DFT results

Formula, Space group, System, Theory, Remark, Electron affinity (EA) [eV]
ordered Hf₀.₅Zr₀.₅S₂, "C2/m, monoclinic", "two-dimensional structure, 2-layer", DFT-HSE06, -, 5.07
Br1 Ge2 P1, "Pmn2₁, orthorhombic", "two-dimensional structure, 2-layer", rSCAN, -, 4.38
Al3 Ga2 In1 Te6, -, two-dimensional structure, DFT-r2SCAN, doubtful, 3.23
CuPt-ordered In₀.₅Al₀.₅P, "R3m, rhombohedral", "(112̄0) slab, slab thickness = 6.0 Å", DFT-PBEsol, -, 4.92